Computed values

* Ni$_3$Cu (space group No. 221): r2SCAN K$_0$ 206 GPa
* Hf$_2$Zr$_2$C$_3$O (space group No. 166): r2SCAN K$_0$ 225 GPa
* TaMo$_8$ (space group No. 139): r2SCAN K$_0$ 266 GPa
* MgTc (space group No. 221): r²SCAN+rVV10 K$_0$ 108 GPa
* rock-salt SrO: r²SCAN+rVV10 K$_0$ 97 GPa; vs experiment: bulk modulus 91 GPa
* Sc$_2$SiSe (space group No. 63): r²SCAN+rVV10 K$_0$ 96 GPa
* AgV$_2$O$_6$ (space group No. 2): r2SCAN K$_0$ 98 GPa
* FeSi$_4$P$_4$ (space group No. 1): r2SCAN K$_0$ 120 GPa
* B2 MnZn (space group No. 221): r2SCAN K$_0$ 94 GPa
* Ba4InBi4 (space group P-43n): r2SCAN K$_0$ 28 GPa
* Sr$_2$MgH$_6$ (space group No. 147): r²SCAN+rVV10 K$_0$ 39 GPa
* CsScW$_2$O$_8$ (space group No. 164): r²SCAN+rVV10 K$_0$ 34 GPa